Hf4ZrS10, sheet by TPSS -> electron affinity (EA) 5.2 eV
arsenopyrite-type RuSbS, (001)-oriented surface, d_slab = 11.5 Å by RPBE (remark: doubtful: it includes the strain energy of another functional's geometry) -> surface energy 1.0 J/m^2